Calculated properties

Compound  Case  Method  Remark  Luminescence band width at 0 K for capture of an electron by the defect with charge +3 [eV]  Full width at half maximum of the emission band at 0 K for hole capture at charge +2 [eV]
4H-SiC  defect pair of substitutional boron on the carbon site and substitutional magnesium on the silicon site, C_h plus Si_h, net spin 0 μB at charge +3, 1 μB at charge +2, metastable at charge +2  hybrid DFT (HSE06)  it has rearranged away from the named sites; the same atoms are lower as another defect; one charge is never the lowest (negative U); such values missed their lab check  0.38  0.40